Calculations on PtFe2Pd (P4/mmm) with vdW-DF-cx (remark: doubtful: it includes the strain energy of another functional's geometry) yield a mixing enthalpy with respect to Pm-3m PtPd₃ and Pm-3m PtFe₃ of -95.31 meV atom⁻¹. With DFT-r2SCAN, we obtain for Pt2FePd5 (I4/mmm) (remark: doubtful) a mixing enthalpy with respect to Pm-3m PtPd₃ and Pm-3m PtFe₃ of -68.75 meV atom⁻¹.